First-principles data

We ran PBE+D3(BJ) on a neutral In vacancy (site 1 of 3) in InAlN2 [Cm] (36-atom cell, from the pure elements) (remark: doubtful: it includes the strain energy of another functional's geometry) and found that its formation energy is 5.71 eV.
When a neutral Li interstitial defect in MgGaAlO4 [R3m] (28-atom cell, from the pure elements) is calculated with RPBE+D3 (remark: doubtful: it includes the strain energy of another functional's geometry), the formation energy is 1.41 eV.
We ran MACE-MPA-0 (machine-learned potential) on neutral antisite Al on the In sublattice in Al3InN4 [P3m1] (32-atom cell, from the pure elements) and found that its formation energy is -3.43 eV.
When a neutral N monovacancy (next to 1 Hf and 3 Zr) in ZrHfN2I2 [R3m] (24-atom cell, from the pure elements) is calculated with GGA-PBEsol (remark: doubtful: it includes the strain energy of another functional's geometry), the formation energy is 3.53 eV.
When a neutral Te monovacancy (site 3 of 4) in MoWSe2Te2 [P3m1] (36-atom cell, from the pure elements) is calculated with rev-vdW-DF2, the formation energy is 2.12 eV.
We ran GGA-PBE on a neutral W vacancy in W2MoSi6 [C222] (36-atom cell, from the pure elements) (remark: doubtful: it includes the strain energy of another functional's geometry) and found that its formation energy is 2.17 eV.
When neutral antisite Si on the Ge sublattice in GeSi3 [Cmcm] (32-atom cell, Si-rich) is calculated with GGA-PBEsol (remark: doubtful), the formation energy is 0.02 eV.
We ran GGA-PBE on a neutral In-on-As antisite (next to 2 Ga and 2 In) in In2GaAsSb2 [Pm] (24-atom cell, from the pure elements) (remark: doubtful) and found that its formation energy is 1.28 eV.